DFT results

| compound | symmetry | theory | conduction-band density-of-states effective mass [m_0] | NC (300 K) [cm^-3] | energy difference between the first and second conduction bands [eV] | mh [m_0] | valence band DOS mass [m_0] | Nv at 300 K [cm^-3] |
|---|---|---|---|---|---|---|---|---|
| Ra₃SrBi₂O₉ | #164 | r2SCAN | 0.24 | 2.9e+18 | 4.14 | 2.9 | 8.4 | 6.1e+20 |